First-principles data

formula; case; theory; remark; result
bare ruthenium(0001); "reaction [C4H10O3P]H* + RuCp2 → [C4H10O3P]Ru(C5H5)* + CpH (RuCp2 = bis(cyclopentadienyl)ruthenium) at a full inhibitor layer of butylphosphonic acid (bound by BuPO3H2 → PC4H10O3* + ½ H2; 5.7 per nm²), lateral cell area: 1.57 nm²"; optB88-vdW//r2SCAN+rVV10; "not checked against measurements; from a constrained structure, not a true saddle; the reference layer relaxed to a lower form"; "saddle-point energy relative to the isolated reactants 7.24 eV; reaction barrier from the adsorbed state 7.96 eV"
amorphous Si3N4 film surface with NH2 and NH site densities of 4.3 and 4.3 nm⁻², respectively; "reaction Ru(chd)(CO)3 → RuC9H8O3(NH2)* (in which the surface's Si-N bond parts, with what it took from the surface in brackets; Ru(chd)(CO)3 = tricarbonyl(1,3-cyclohexadiene)ruthenium) at a full inhibitor layer of butanal (bound by butanal → C4H8O*; 0.9 per nm²), lateral cell area: 1.16 nm²"; r2SCAN+rVV10; "not checked against measurements; its edge-sharing tetrahedra may be unusually reactive; one patch of a glass that a learned potential made; the slab has a lower form"; "saddle-point energy relative to the isolated reactants 0.49 eV; reaction barrier from the adsorbed state 1.30 eV; shift of the transition-state energy by the inhibitor, inhibited less uninhibited surface, each at its best site -0.44 eV; reaction energy to the adsorbed products, relative to the separated reactants 0.08 eV"
SiOCH model surface of methylated a-SiO2 (2.8 Si-CH3/nm², 1.4 OH/nm²); "reaction Ru(tmm)(CO)3 → Ru(tmm)(CO)2* + CO (Ru(tmm)(CO)3 = tricarbonyl(trimethylenemethane)ruthenium) at a full inhibitor layer of 1,3-dimethylimidazol-2-ylidene (bound by IMe + H* → C5H9N2*; 0.7 per nm²), lateral cell area: 1.45 nm²"; rev-vdW-DF2//r2SCAN+rVV10; "not checked against measurements; an unconfirmed saddle; one patch of a glass that a learned potential made; the slab may have a lower form"; "saddle-point energy relative to the isolated reactants 1.17 eV; reaction barrier from the adsorbed state 1.64 eV; shift of the transition-state energy by the inhibitor, inhibited less uninhibited surface, each at its best site -0.04 eV"
bare tungsten(110); "reaction HfCp(NMe2)3 → C11H22HfN3* + H* (by C-H scission; HfCp(NMe2)3 = (cyclopentadienyl)tris(dimethylamido)hafnium) at a full inhibitor layer of butyl(dimethylamino)dimethylsilane (bound by SiMe2(nBu)(NMe2) → SiC8H20N* + ½ H2; 2.0 per nm²), lateral cell area: 1.48 nm²"; r2SCAN+rVV10; not checked against measurements; "saddle-point energy relative to the isolated reactants 0.65 eV; reaction barrier from the adsorbed state 1.64 eV; shift of the transition-state energy by the inhibitor, inhibited less uninhibited surface, each at its best site 3.86 eV"
amorphous Al2O3 with 7.2 OH per nm²; "reaction O-H* + MoO2Cl2 → O-MoO2Cl* + HCl at a full inhibitor layer of dichlorodimethylsilane (bound by SiMe2Cl2 + H* → SiC2H6Cl* + HCl; 3.6 per nm²), 1.11 nm² cell"; optB88-vdW//r2SCAN+rVV10; "not checked against measurements; one patch of a glass that a learned potential made; the slab has a lower form"; "saddle-point energy relative to the isolated reactants 2.03 eV; reaction barrier from the adsorbed state 2.56 eV; reaction energy to the adsorbed products, relative to the separated reactants 1.76 eV; E(separated products) − E(separated reactants) 1.00 eV"
amorphous WO3 with 4.1 OH per nm² (a model of tungsten's native oxide); "reaction [C2H3O2]* + Ru(EtCp)2 → EtCp* + [C2H3O2]Ru(EtCp) (Ru(EtCp)2 = bis(ethylcyclopentadienyl)ruthenium) at a full inhibitor layer of acetic acid (bound by AcOH + OH* → C2H3O2* + H2O; 3.4 per nm²), 1.46 nm² cell"; rev-vdW-DF2//r2SCAN+rVV10; "not checked against measurements; from a constrained structure, not a true saddle; one patch of a glass that a learned potential made"; "saddle-point energy relative to the isolated reactants 2.19 eV; reaction barrier from the adsorbed state 2.98 eV"